Relaxed structures from a DFT study of these cases:
- H in place of one Ru atom in the top plane of the Ru(10-10) surface; H sits at the side of the vacancy
- H in place of one Ru atom 0.7 Å below the Ru(10-10) surface; H sits at the side of the vacancy
- H in place of one Ru atom 3.0 Å below the Ru(10-10) surface; H sits at the side of the vacancy
- H in place of one Ru atom 4.6 Å below the Ru(10-10) surface; H sits at the side of the vacancy

They can include metastable forms, forms that only their symmetry keeps from distorting, and reference structures, such as a clean host or a free molecule. Many lattices were held, and may come from another functional. Learned potentials proposed many of the starting structures, and made any amorphous part.

A slab (1 H and 59 Ru atoms), relaxed in rev-vdW-DF2 with the first 18 atoms held:
60
Lattice="8.127 0 0 0 8.5463 0 0 0 23.7" pbc="T T F"
Ru 1.355 1.068 5.5
Ru 4.064 1.068 5.5
Ru 6.772 1.068 5.5
Ru 1.355 5.341 5.5
Ru 4.064 5.341 5.5
Ru 6.772 5.341 5.5
Ru 0 3.205 6.282
Ru 2.709 3.205 6.282
Ru 5.418 3.205 6.282
Ru 0 7.478 6.282
Ru 2.709 7.478 6.282
Ru 5.418 7.478 6.282
Ru 0 1.068 7.846
Ru 2.709 1.068 7.846
Ru 5.418 1.068 7.846
Ru 0 5.341 7.846
Ru 2.709 5.341 7.846
Ru 5.418 5.341 7.846
Ru 1.355 3.205 8.597
Ru 4.063 3.204 8.595
Ru 6.774 3.204 8.595
Ru 1.355 7.478 8.599
Ru 4.061 7.478 8.595
Ru 6.775 7.478 8.594
Ru 1.353 1.061 10.186
Ru 4.063 1.07 10.178
Ru 6.774 1.072 10.178
Ru 1.354 5.347 10.184
Ru 4.061 5.336 10.177
Ru 6.773 5.337 10.177
Ru 5.416 3.203 10.949
Ru 5.417 7.478 10.948
Ru 2.709 3.202 10.954
Ru 8.125 3.205 10.954
Ru 2.72 7.481 10.964
Ru 8.114 7.479 10.969
Ru 2.716 1.062 12.546
Ru 5.421 1.068 12.542
Ru 8.117 1.07 12.539
Ru 2.721 5.337 12.537
Ru 5.419 5.344 12.532
Ru 8.126 5.349 12.537
Ru 1.356 3.203 13.289
Ru 4.07 3.202 13.317
Ru 6.772 3.219 13.316
Ru 1.358 7.472 13.305
Ru 4.086 7.472 13.298
Ru 6.758 7.479 13.292
Ru 4.09 1.06 14.835
Ru 4.094 5.35 14.836
Ru 6.728 5.339 14.827
Ru 6.715 1.043 14.861
Ru 1.357 1.105 14.857
Ru 1.353 5.298 14.853
Ru 0.004 3.202 15.546
Ru 5.421 3.211 15.533
Ru 0.063 7.465 15.53
Ru 2.67 7.459 15.494
Ru 2.713 3.194 15.555
H 6.766 8.358 16.182

A slab (1 H and 59 Ru atoms), relaxed in rev-vdW-DF2 with the first 18 atoms held:
60
Lattice="8.127 0 0 0 8.5463 0 0 0 23.7" pbc="T T F"
Ru 1.355 1.068 5.5
Ru 4.064 1.068 5.5
Ru 6.772 1.068 5.5
Ru 1.355 5.341 5.5
Ru 4.064 5.341 5.5
Ru 6.772 5.341 5.5
Ru 0 3.205 6.282
Ru 2.709 3.205 6.282
Ru 5.418 3.205 6.282
Ru 0 7.478 6.282
Ru 2.709 7.478 6.282
Ru 5.418 7.478 6.282
Ru 0 1.068 7.846
Ru 2.709 1.068 7.846
Ru 5.418 1.068 7.846
Ru 0 5.341 7.846
Ru 2.709 5.341 7.846
Ru 5.418 5.341 7.846
Ru 1.355 3.205 8.598
Ru 4.063 3.204 8.595
Ru 6.773 3.204 8.595
Ru 1.354 7.478 8.599
Ru 4.06 7.478 8.595
Ru 6.775 7.478 8.595
Ru 1.355 1.06 10.182
Ru 4.063 1.072 10.181
Ru 6.773 1.071 10.181
Ru 1.355 5.348 10.184
Ru 4.063 5.338 10.177
Ru 6.773 5.338 10.177
Ru -0.001 3.204 10.953
Ru 2.71 3.204 10.953
Ru 5.418 3.203 10.951
Ru 2.723 7.481 10.968
Ru 5.418 7.48 10.953
Ru 8.113 7.481 10.967
Ru 2.718 1.066 12.542
Ru 5.418 1.074 12.55
Ru 8.117 1.066 12.542
Ru 2.716 5.343 12.537
Ru 5.418 5.342 12.537
Ru 8.12 5.343 12.537
Ru 1.354 3.207 13.284
Ru 4.066 3.219 13.314
Ru 6.77 3.219 13.314
Ru 1.354 7.479 13.313
Ru 4.078 7.476 13.293
Ru 6.758 7.476 13.292
Ru 4.094 5.35 14.838
Ru 6.741 5.35 14.838
Ru 1.354 1.095 14.856
Ru 4.074 1.051 14.868
Ru 6.761 1.051 14.868
Ru 1.354 5.287 14.855
Ru 2.712 3.196 15.547
Ru 5.418 3.222 15.538
Ru 8.123 3.196 15.547
Ru 0.05 7.46 15.509
Ru 2.659 7.46 15.509
H 5.418 0.211 15.717

A slab (1 H and 59 Ru atoms), relaxed in rev-vdW-DF2 with the first 18 atoms held:
60
Lattice="8.127 0 0 0 8.5463 0 0 0 23.7" pbc="T T F"
Ru 1.355 1.068 5.5
Ru 4.064 1.068 5.5
Ru 6.772 1.068 5.5
Ru 1.355 5.341 5.5
Ru 4.064 5.341 5.5
Ru 6.772 5.341 5.5
Ru 0 3.205 6.282
Ru 2.709 3.205 6.282
Ru 5.418 3.205 6.282
Ru 0 7.478 6.282
Ru 2.709 7.478 6.282
Ru 5.418 7.478 6.282
Ru 0 1.068 7.846
Ru 2.709 1.068 7.846
Ru 5.418 1.068 7.846
Ru 0 5.341 7.846
Ru 2.709 5.341 7.846
Ru 5.418 5.341 7.846
Ru 1.355 3.205 8.598
Ru 4.062 3.205 8.597
Ru 6.773 3.206 8.596
Ru 1.355 7.479 8.598
Ru 4.061 7.479 8.595
Ru 6.776 7.479 8.594
Ru 1.354 1.064 10.184
Ru 4.063 1.074 10.177
Ru 6.774 1.074 10.178
Ru 4.064 5.34 10.178
Ru 6.774 5.34 10.178
Ru 1.354 5.35 10.184
Ru 5.42 7.481 10.949
Ru -0.001 3.206 10.957
Ru 2.709 3.203 10.951
Ru 5.418 3.206 10.952
Ru 2.724 7.481 10.966
Ru 8.115 7.48 10.969
Ru 2.716 1.069 12.547
Ru 5.419 1.073 12.538
Ru 8.116 1.071 12.543
Ru 2.717 5.349 12.538
Ru 5.418 5.34 12.537
Ru 8.12 5.339 12.54
Ru 1.361 3.212 13.286
Ru 4.059 3.213 13.313
Ru 6.766 3.207 13.33
Ru 1.353 7.48 13.311
Ru 4.09 7.482 13.298
Ru 6.753 7.481 13.295
Ru 6.727 1.045 14.849
Ru 4.084 1.064 14.831
Ru 4.093 5.353 14.832
Ru 6.739 5.361 14.838
Ru 1.353 1.112 14.852
Ru 1.36 5.299 14.851
Ru 0.049 7.472 15.496
Ru 2.68 7.485 15.498
Ru 2.709 3.2 15.55
Ru 5.41 3.231 15.561
Ru 8.125 3.222 15.572
H 6.759 2.249 16.432

A slab (1 H and 59 Ru atoms), relaxed in rev-vdW-DF2 with the first 18 atoms held:
60
Lattice="8.127 0 0 0 8.5463 0 0 0 23.7" pbc="T T F"
Ru 1.355 1.068 5.5
Ru 4.064 1.068 5.5
Ru 6.772 1.068 5.5
Ru 1.355 5.341 5.5
Ru 4.064 5.341 5.5
Ru 6.772 5.341 5.5
Ru 0 3.205 6.282
Ru 2.709 3.205 6.282
Ru 5.418 3.205 6.282
Ru 0 7.478 6.282
Ru 2.709 7.478 6.282
Ru 5.418 7.478 6.282
Ru 0 1.068 7.846
Ru 2.709 1.068 7.846
Ru 5.418 1.068 7.846
Ru 0 5.341 7.846
Ru 2.709 5.341 7.846
Ru 5.418 5.341 7.846
Ru 1.355 3.206 8.59
Ru 4.065 3.203 8.6
Ru 6.771 3.203 8.6
Ru 1.354 7.477 8.591
Ru 4.063 7.479 8.601
Ru 6.773 7.479 8.601
Ru 1.354 1.069 10.171
Ru 4.051 1.068 10.201
Ru 6.784 1.068 10.201
Ru 1.354 5.342 10.177
Ru 4.06 5.344 10.186
Ru 6.775 5.343 10.186
Ru 0.007 3.208 10.948
Ru 2.702 3.208 10.948
Ru 5.418 3.208 10.94
Ru 0.006 7.477 10.949
Ru 2.703 7.477 10.949
Ru 5.418 7.475 10.944
Ru 0.003 1.073 12.533
Ru 2.707 1.073 12.534
Ru 5.418 1.065 12.534
Ru 5.419 5.349 12.534
Ru 0.016 5.338 12.554
Ru 2.693 5.339 12.555
Ru 1.356 3.166 13.35
Ru 4.072 3.22 13.28
Ru 6.766 3.219 13.28
Ru 1.355 7.521 13.345
Ru 4.057 7.47 13.296
Ru 6.78 7.47 13.295
Ru 4.074 1.075 14.831
Ru 6.763 1.075 14.831
Ru 1.354 5.337 14.839
Ru 4.048 5.343 14.879
Ru 6.788 5.343 14.878
Ru 2.712 3.184 15.527
Ru 5.418 3.211 15.532
Ru 8.125 3.184 15.527
Ru 2.728 7.484 15.5
Ru 5.418 7.489 15.541
Ru 8.109 7.484 15.501
H 1.354 2.638 16.597

A slab (1 H and 59 Ru atoms), relaxed in rev-vdW-DF2 with the first 18 atoms held:
60
Lattice="8.127 0 0 0 8.5463 0 0 0 23.7" pbc="T T F"
Ru 1.355 1.068 5.5
Ru 4.064 1.068 5.5
Ru 6.772 1.068 5.5
Ru 1.355 5.341 5.5
Ru 4.064 5.341 5.5
Ru 6.772 5.341 5.5
Ru 0 3.205 6.282
Ru 2.709 3.205 6.282
Ru 5.418 3.205 6.282
Ru 0 7.478 6.282
Ru 2.709 7.478 6.282
Ru 5.418 7.478 6.282
Ru 0 1.068 7.846
Ru 2.709 1.068 7.846
Ru 5.418 1.068 7.846
Ru 0 5.341 7.846
Ru 2.709 5.341 7.846
Ru 5.418 5.341 7.846
Ru 1.354 3.206 8.592
Ru 4.064 3.204 8.6
Ru 6.772 3.203 8.601
Ru 1.354 7.477 8.592
Ru 4.064 7.478 8.6
Ru 6.772 7.48 8.601
Ru 1.352 1.068 10.171
Ru 4.049 1.068 10.192
Ru 6.782 1.069 10.206
Ru 1.354 5.342 10.178
Ru 4.063 5.342 10.186
Ru 6.774 5.342 10.186
Ru 0.005 3.208 10.946
Ru 2.703 3.206 10.945
Ru 5.418 3.209 10.947
Ru 0.005 7.475 10.946
Ru 2.703 7.477 10.946
Ru 5.418 7.474 10.947
Ru 2.705 1.069 12.532
Ru 5.42 1.069 12.529
Ru 8.125 1.068 12.53
Ru 5.418 5.342 12.538
Ru 0.015 5.342 12.552
Ru 2.693 5.342 12.553
Ru 1.36 3.169 13.338
Ru 4.058 3.214 13.294
Ru 6.777 3.218 13.302
Ru 1.36 7.514 13.338
Ru 4.058 7.469 13.294
Ru 6.777 7.465 13.301
Ru 4.05 1.069 14.832
Ru 6.722 1.068 14.838
Ru 1.351 5.342 14.844
Ru 4.048 5.342 14.877
Ru 6.791 5.342 14.888
Ru 0.006 3.164 15.497
Ru 2.728 3.196 15.502
Ru 5.418 3.217 15.542
Ru 0.006 7.52 15.497
Ru 2.727 7.488 15.501
Ru 5.418 7.468 15.542
H 0.043 1.075 15.887

A slab (1 H and 59 Ru atoms), relaxed in rev-vdW-DF2 with the first 18 atoms held:
60
Lattice="8.127 0 0 0 8.5463 0 0 0 23.7" pbc="T T F"
Ru 1.355 1.068 5.5
Ru 4.064 1.068 5.5
Ru 6.772 1.068 5.5
Ru 1.355 5.341 5.5
Ru 4.064 5.341 5.5
Ru 6.772 5.341 5.5
Ru 0 3.205 6.282
Ru 2.709 3.205 6.282
Ru 5.418 3.205 6.282
Ru 0 7.478 6.282
Ru 2.709 7.478 6.282
Ru 5.418 7.478 6.282
Ru 0 1.068 7.846
Ru 2.709 1.068 7.846
Ru 5.418 1.068 7.846
Ru 0 5.341 7.846
Ru 2.709 5.341 7.846
Ru 5.418 5.341 7.846
Ru 1.357 3.201 8.589
Ru 4.063 3.208 8.593
Ru 6.77 3.201 8.589
Ru 1.356 7.481 8.593
Ru 4.064 7.476 8.594
Ru 6.771 7.481 8.593
Ru 1.377 1.076 10.188
Ru 4.064 1.068 10.177
Ru 6.75 1.076 10.188
Ru 1.352 5.336 10.177
Ru 4.064 5.34 10.173
Ru 6.775 5.336 10.177
Ru 0 3.214 10.973
Ru 2.71 3.213 10.952
Ru 5.418 3.213 10.952
Ru 0.001 7.461 10.978
Ru 2.711 7.467 10.951
Ru 5.417 7.467 10.951
H 0 0.757 11.399
Ru 2.728 1.068 12.529
Ru 5.401 1.068 12.529
Ru 0.001 5.34 12.528
Ru 2.702 5.339 12.532
Ru 5.428 5.339 12.533
Ru 1.329 3.193 13.275
Ru 4.065 3.206 13.306
Ru 6.801 3.192 13.275
Ru 1.333 7.483 13.284
Ru 4.064 7.476 13.307
Ru 6.797 7.483 13.285
Ru 1.332 1.066 14.819
Ru 4.065 1.068 14.849
Ru 6.798 1.066 14.819
Ru 1.368 5.339 14.824
Ru 6.762 5.339 14.824
Ru 4.066 5.339 14.857
Ru 0.002 3.225 15.502
Ru 2.7 3.187 15.532
Ru 5.431 3.186 15.532
Ru 0.001 7.454 15.508
Ru 2.702 7.492 15.534
Ru 5.428 7.492 15.534

A slab (1 H and 59 Ru atoms), relaxed in rev-vdW-DF2 with the first 18 atoms held:
60
Lattice="8.127 0 0 0 8.5463 0 0 0 23.7" pbc="T T F"
Ru 1.355 1.068 5.5
Ru 4.064 1.068 5.5
Ru 6.772 1.068 5.5
Ru 1.355 5.341 5.5
Ru 4.064 5.341 5.5
Ru 6.772 5.341 5.5
Ru 0 3.205 6.282
Ru 2.709 3.205 6.282
Ru 5.418 3.205 6.282
Ru 0 7.478 6.282
Ru 2.709 7.478 6.282
Ru 5.418 7.478 6.282
Ru 0 1.068 7.846
Ru 2.709 1.068 7.846
Ru 5.418 1.068 7.846
Ru 0 5.341 7.846
Ru 2.709 5.341 7.846
Ru 5.418 5.341 7.846
Ru 1.355 3.202 8.589
Ru 4.063 3.208 8.593
Ru 6.774 3.202 8.59
Ru 1.356 7.481 8.586
Ru 4.064 7.474 8.592
Ru 6.773 7.482 8.591
Ru 1.364 1.067 10.179
Ru 4.065 1.069 10.171
Ru 6.777 1.058 10.186
Ru 1.35 5.347 10.178
Ru 4.065 5.345 10.172
Ru 6.784 5.346 10.177
Ru 2.707 3.21 10.948
Ru 5.409 3.227 10.939
Ru 2.708 7.476 10.949
Ru 5.421 7.472 10.949
Ru 0.01 3.203 10.968
Ru 0.007 7.48 10.973
H 7.145 1.769 11.894
Ru 2.716 1.069 12.527
Ru 5.402 1.064 12.531
Ru 0.007 5.342 12.526
Ru 2.704 5.346 12.533
Ru 5.429 5.346 12.534
Ru 1.341 3.2 13.279
Ru 4.063 3.207 13.305
Ru 6.804 3.199 13.287
Ru 1.327 7.494 13.269
Ru 4.065 7.481 13.302
Ru 6.805 7.487 13.277
Ru 1.329 1.07 14.818
Ru 4.058 1.068 14.845
Ru 6.791 1.065 14.847
Ru 1.369 5.347 14.825
Ru 6.764 5.348 14.824
Ru 4.067 5.346 14.855
Ru 0.007 3.229 15.505
Ru 2.703 3.193 15.53
Ru 5.432 3.193 15.531
Ru 0.003 7.458 15.506
Ru 2.702 7.494 15.529
Ru 5.427 7.5 15.536

A slab (1 H and 59 Ru atoms), relaxed in rev-vdW-DF2 with the first 18 atoms held:
60
Lattice="8.127 0 0 0 8.5463 0 0 0 23.7" pbc="T T F"
Ru 1.355 1.068 5.5
Ru 4.064 1.068 5.5
Ru 6.772 1.068 5.5
Ru 1.355 5.341 5.5
Ru 4.064 5.341 5.5
Ru 6.772 5.341 5.5
Ru 0 3.205 6.282
Ru 2.709 3.205 6.282
Ru 5.418 3.205 6.282
Ru 0 7.478 6.282
Ru 2.709 7.478 6.282
Ru 5.418 7.478 6.282
Ru 0 1.068 7.846
Ru 2.709 1.068 7.846
Ru 5.418 1.068 7.846
Ru 0 5.341 7.846
Ru 2.709 5.341 7.846
Ru 5.418 5.341 7.846
Ru 1.353 3.21 8.596
Ru 4.064 3.209 8.591
Ru 6.775 3.21 8.596
Ru 1.348 7.47 8.587
Ru 4.064 7.477 8.589
Ru 6.779 7.47 8.587
Ru 1.362 1.063 10.17
Ru 4.064 1.07 10.171
Ru 6.766 1.064 10.17
Ru 1.332 5.344 10.19
Ru 4.064 5.335 10.166
Ru 6.797 5.344 10.19
H 0.002 0.074 10.95
Ru 0.001 3.201 10.946
Ru 2.706 3.21 10.944
Ru 5.423 3.21 10.944
Ru 2.737 7.471 10.934
Ru 5.392 7.471 10.934
Ru 0.002 1.064 12.536
Ru 2.706 1.075 12.523
Ru 5.424 1.074 12.524
Ru 0.002 5.343 12.496
Ru 2.706 5.333 12.523
Ru 5.425 5.334 12.523
Ru 1.35 3.211 13.298
Ru 4.066 3.204 13.294
Ru 6.78 3.211 13.298
Ru 1.356 7.468 13.27
Ru 4.065 7.475 13.286
Ru 6.775 7.468 13.27
Ru 1.354 1.069 14.842
Ru 4.065 1.077 14.844
Ru 6.776 1.07 14.843
Ru 1.353 5.339 14.848
Ru 4.066 5.329 14.844
Ru 6.778 5.339 14.848
Ru 0.002 3.208 15.531
Ru 2.709 3.202 15.538
Ru 5.423 3.202 15.538
Ru 0.003 7.479 15.512
Ru 2.689 7.475 15.485
Ru 5.442 7.476 15.484

A slab (1 H and 59 Ru atoms), relaxed in rev-vdW-DF2 with the first 18 atoms held:
60
Lattice="8.127 0 0 0 8.5463 0 0 0 23.7" pbc="T T F"
Ru 1.355 1.068 5.5
Ru 4.064 1.068 5.5
Ru 6.772 1.068 5.5
Ru 1.355 5.341 5.5
Ru 4.064 5.341 5.5
Ru 6.772 5.341 5.5
Ru 0 3.205 6.282
Ru 2.709 3.205 6.282
Ru 5.418 3.205 6.282
Ru 0 7.478 6.282
Ru 2.709 7.478 6.282
Ru 5.418 7.478 6.282
Ru 0 1.068 7.846
Ru 2.709 1.068 7.846
Ru 5.418 1.068 7.846
Ru 0 5.341 7.846
Ru 2.709 5.341 7.846
Ru 5.418 5.341 7.846
Ru 1.353 3.211 8.596
Ru 4.064 3.205 8.588
Ru 6.775 3.205 8.599
Ru 1.346 7.475 8.582
Ru 4.063 7.476 8.586
Ru 6.784 7.474 8.598
Ru 1.336 1.063 10.181
Ru 4.066 1.071 10.164
Ru 6.785 1.069 10.179
Ru 1.333 5.334 10.183
Ru 4.065 5.338 10.165
Ru 6.797 5.346 10.189
Ru 2.705 3.207 10.938
Ru 5.425 3.207 10.939
Ru 8.123 3.201 10.941
Ru 2.735 7.468 10.932
Ru 5.407 7.476 10.933
H 0.978 8.217 11.44
Ru 2.72 1.091 12.531
Ru 5.425 1.073 12.52
Ru 8.121 1.065 12.501
Ru 2.707 5.331 12.523
Ru 5.425 5.334 12.52
Ru 8.125 5.336 12.495
Ru 1.346 3.207 13.294
Ru 4.067 3.206 13.293
Ru 6.782 3.203 13.293
Ru 1.346 7.467 13.265
Ru 4.069 7.476 13.285
Ru 6.773 7.474 13.266
Ru 1.352 1.065 14.845
Ru 4.067 1.077 14.842
Ru 6.773 1.07 14.844
Ru 1.351 5.34 14.841
Ru 4.063 5.329 14.842
Ru 6.776 5.337 14.844
Ru 0.003 3.203 15.527
Ru 2.705 3.204 15.534
Ru 5.425 3.204 15.536
Ru 2.691 7.478 15.487
Ru 5.446 7.474 15.484
Ru 8.126 7.477 15.509
